gas-phase silylation Ti(N(CH3)2)3Cp + SiH4 → Ti(N(CH3)2)3(SiH3) + CpH
functional: PBE0-D3(BJ)//ωB97X-D3(BJ)
remark: not checked against measurements
heat of reaction ΔH at 298 K: 122.6 kJ/mol

the gas-phase reaction WCl5 → WCl4 + Cl
functional: r2SCAN-D4//PBE0-D3(BJ)
remark: spin-orbit coupling is treated only roughly
ΔH_rxn at 298 K: 281.3 kJ/mol

the gas-phase addition MoO2Cl2 + H2O → MoO(OH)2Cl2
functional: PBE0-D3(BJ)//ωB97X-D3(BJ)
remark: not checked against measurements
heat of reaction ΔH at 298 K: 0.8 kJ/mol

gas-phase reaction HfCpCl3 → HfCpCl2 + Cl
functional: ωB97M(2)//PBE0-D3(BJ)
remark: not checked against measurements
ΔH_rxn at 298 K: 489.0 kJ/mol

the gas-phase reaction Bi(NMe2)3 → BiH(NMe2)2 + MeN=CH2
functional: ωB97M(2)//PBE0-D3(BJ)
remark: not checked against measurements
heat of reaction at 298 K (ΔH, negative if exothermic): 101.2 kJ/mol

the gas-phase reaction BCl2(OiPr) → BHCl2 + Me2CO
functional: PBE0-D3(BJ)
remark: not checked against measurements
heat of reaction at 298 K (ΔH, negative if exothermic): 191.3 kJ/mol
reaction entropy at 298 K and 1 bar: 176 J/(mol K)

the gas-phase reaction MoF5 → MoF4 + F
functional: CCSD(T)//PBE0-D3(BJ)
ΔH_rxn at 298 K: 384.4 kJ/mol

gas-phase reaction GeH3Et → GeH2 + C2H6
functional: ωB97M(2)//PBE0-D3(BJ)
remark: not checked against measurements
heat of reaction at 298 K (ΔH, negative if exothermic): 135.6 kJ/mol

gas-phase reaction SiCl3N(C(CH3)(NCH3))(CH3) → SiCl3N(C(CH3)(N))(CH3) + CH3
functional: rev-vdW-DF2//PBE0-D3(BJ)
remark: not checked against measurements
ΔH_rxn at 298 K: 361.9 kJ/mol

gas-phase reaction InEt3 + H2S → InEt2(SH) + C2H6
functional: PBE0-D3(BJ)
remark: not checked against measurements
heat of reaction at 298 K (ΔH, negative if exothermic): -141.1 kJ/mol
reaction entropy at 298 K and 1 bar: -11 J/(mol K)

gas-phase reaction Zr(NHiPr)(NMe2)3 → ZrH(NMe2)3 + HN=CMe2
functional: PBE0-D3(BJ)
remark: not checked against measurements
heat of reaction at 298 K (ΔH, negative if exothermic): 178.6 kJ/mol
reaction entropy at 298 K and 1 bar: 174 J/(mol K)

gas-phase reaction SiH3(NHMe) → SiH4 + HN=CH2
functional: PBE0-D3(BJ)
remark: not checked against measurements
heat of reaction at 298 K (ΔH, negative if exothermic): 160.0 kJ/mol
reaction entropy at 298 K and 1 bar: 126 J/(mol K)